Simulation summary

With r²SCAN, we obtain for Ti2Pt2InSb (I-42d) a calculated E_gap of 0.93 eV.
Calculations on holmium digallide (Fd-3m, #227) with r²SCAN yield a calculated E_gap of 0.00 eV.
With PBEsol+DMFT, we obtain for V5S4 (I4/m, #87) (-1.2% (100) biaxial strain) a calculated E_gap of 0.00 eV.
With LAK, we obtain for Ca6SnSiO2 (Fm-3m) a calculated E_gap of 0.19 eV.
With PBEsol+DMFT, we obtain for KV2S2O (P4/mmm, #123) (+0.8% (001) biaxial strain) a calculated E_gap of 0.00 eV.
Calculations on YZnAl (P6_3/mmc, #194) with r²SCAN yield a calculated E_gap of 0.00 eV.
Calculations on C6H6O4 (P2_1, #4) (pressurized to 2 GPa) with r2SCAN+D3(BJ) yield a calculated E_gap of 3.48 eV.
With HLE16, we obtain for C20H18 (C2, #5) (+2.4% (001) biaxial strain) a calculated E_gap of 3.28 eV.
With PBEsol, we obtain for Li2HgSiSe4 (Ama2, #40) a calculated E_gap of 1.13 eV.
Calculations on Cu2CdSiSe2Te2 (Fmm2, #42) (-2.25% (100) biaxial strain) with r2SCAN50 yield a calculated E_gap of 3.50 eV.
Calculations on Nb3CrAl2Si2 (P3m1) with HSE06 yield a calculated E_gap of 0.00 eV.
Calculations on CuAs2O6 (P-1, #2) with HSE06+D3 yield a calculated E_gap of 3.93 eV.
Calculations on HgPbF6 (R-3, #148) with GW (G0W0@HSE06) yield a calculated E_gap of 4.48 eV.
With PBEsol+DMFT, we obtain for Na2BiFeO4 (P2/m, #10) a calculated E_gap of 3.04 eV.
With r²SCAN, we obtain for SnF2O3S2 (P3_121, #152) a calculated E_gap of 0.38 eV.
With r2SCAN+D3(BJ), we obtain for W2MoS5Te (P3m1, #156) a calculated E_gap of 0.38 eV.
Calculations on Zr3TiO8 (P-43m) (-2.4% biaxial strain in the (001) plane) with HSE06 yield a calculated E_gap of 5.20 eV.
With GW (G0W0@HSE06), we obtain for TlBiCl6 (R-3m, #166) a calculated E_gap of 3.31 eV.
In the lab, unstrained SiO2 (phase not stated) shows a band gap of 9.0 eV (indirect). Calculations on SiO2 (P6222) (-0.8% uniaxial strain along [0001]) with r²SCAN yield a calculated E_gap of 6.30 eV.
With HSE06, we obtain for CsLuTe2 (P6_3/mmc, #194) a calculated E_gap of 2.08 eV.
Calculations on KTl3I4 (Cmmm, #65) with LDA yield a calculated E_gap of 1.67 eV.
Calculations on Sc3TaCo4 (P4/mmm, #123) (+2% (001) biaxial strain) with PBEsol yield a calculated E_gap of 0.00 eV.
Calculations on Ca2HfTiO6 (I4/m, #87) (pressurized to 1.5 GPa) with PBEsol yield a calculated E_gap of 2.96 eV.
With HSE06, we obtain for Cd3SnPbSe5 (R3m) a calculated E_gap of 0.45 eV.